Calculated properties

TaTiRu$_{10}$ [Imm2, no. 44] by AM05 (remark: doubtful: it includes the strain energy of another functional's geometry) -> alloy formation enthalpy from the P-62m parent compounds TaRu$_{5}$ and TiRu$_{5}$ 2.657 meV/atom